Simulation summary

At the rev-vdW-DF2 level, Mo(PF<sub>3</sub>)<sub>6</sub> adsorbate on tetragonal MoSi<sub>2</sub>(112) (Si termination) precovered with N(CH<sub>3</sub>)<sub>2</sub> at 1.2 nm⁻² (surface cell area 1.65 nm²) shows a maximum Mo-P bond length within the adsorbate of 2.38 Å and a maximum F-P bond length within the adsorbate of 1.58 Å.